Calculated properties

With B3LYP-D4/C-PCM, we obtain for the second transition state in the aqueous cleavage of the Sn-N bond of SnF3-NHSn(OH)3 (a cluster model of the oxidised surface of a nitride of Sn) by F⁻ (3 further explicit waters, etchant at 1 mol/L, a path on which the metal first binds the new group; at this point: Sn-O forms and Sn-N breaks) a r(Sn–N_leaving) of 3.229 Å, an imaginary frequency magnitude of 86 cm⁻¹, a Sn-O distance (forming bond) of 2.287 Å and an angle θ between the incipient bond and the bond to the leaving group (LG) of 136 °.